DFT results

Crystal & Space group & Theory & Result \\
\hline
AlIn$_{3}$As$_{3}$Sb & R3m & GGA-PBEsol & G$_{Hill}$ 25.99 GPa; VRH Young's modulus 67.22 GPa; elastic stiffness constant C$_{11}$ 92.16 GPa; elastic stiffness constant C$_{12}$ 36.94 GPa; elastic stiffness constant C$_{13}$ 31.65 GPa; elastic stiffness constant C$_{33}$ 103.2 GPa \\
Mg$_{5}$SSe$_{4}$ & Immm & MACE-MPA-0 (machine-learned potential) & G$_{Hill}$ 43.03 GPa; VRH Young's modulus 105.2 GPa; polycrystalline Poisson's ratio ν (Hill average) 0.223; isotropic aggregate V$_{P}$ 5.589 km/s; S-wave velocity of the polycrystalline material 3.339 km/s; Debye temperature derived from elastic moduli 404.0 K \\
Al$_{2}$Ru$_{4}$WTi & P4/mmm & PET-OMAD-S (machine-learned potential) & G$_{Hill}$ 126.9 GPa; VRH Young's modulus 322.1 GPa; elastic stiffness constant C$_{11}$ 402.6 GPa; elastic stiffness constant C$_{12}$ 154.9 GPa; elastic stiffness constant C$_{13}$ 141.9 GPa; elastic stiffness constant C$_{33}$ 410.6 GPa \\
Na2AcYTeS3 & Pm & GGA-PBEsol & G$_{Hill}$ 21.41 GPa; VRH Young's modulus 53.79 GPa; maximum zone-centre vibrational frequency of the computational cell 253.8 cm⁻¹; formation energy referenced to the P2/m phases of Na$_{2}$AcYS$_{4}$ and Na$_{2}$AcYTe$_{4}$ 6.563 meV per atom; polycrystalline Poisson's ratio ν (Hill average) 0.256; isotropic aggregate V$_{P}$ 3.756 km/s \\
cubic titanium disulphide & - & GGA-PBEsol & G$_{Hill}$ 31.50 GPa; VRH Young's modulus 78.79 GPa; elastic stiffness constant C$_{11}$ 82.76 GPa; elastic stiffness constant C$_{12}$ 37.58 GPa; elastic stiffness constant C$_{44}$ 39.36 GPa; polycrystalline Poisson's ratio ν (Hill average) 0.251 \\
Al$_{4}$AsSb$_{3}$ & P3m1 & PET-OMat-S (machine-learned potential) & G$_{Hill}$ 29.36 GPa; VRH Young's modulus 73.99 GPa; elastic stiffness constant C$_{11}$ 92.96 GPa; elastic stiffness constant C$_{12}$ 34.80 GPa; elastic stiffness constant C$_{13}$ 24.13 GPa; elastic stiffness constant C$_{33}$ 110.4 GPa \\
Al$_{4}$GeSnO$_{10}$ & Amm2 & rigid-ion Morse (force field) & G$_{Hill}$ 88.14 GPa; VRH Young's modulus 230.8 GPa; polycrystalline Poisson's ratio ν (Hill average) 0.310; isotropic aggregate V$_{P}$ 8.300 km/s; S-wave velocity of the polycrystalline material 4.358 km/s; Debye temperature derived from elastic moduli 667.6 K \\
CuRhIrTi & F$\bar{4}$3m & PET-OMAD-S (machine-learned potential) & G$_{Hill}$ 68.30 GPa; VRH Young's modulus 185.9 GPa; elastic stiffness constant C$_{11}$ 261.9 GPa; elastic stiffness constant C$_{12}$ 203.3 GPa; elastic stiffness constant C$_{44}$ 118.9 GPa; polycrystalline Poisson's ratio ν (Hill average) 0.361 \\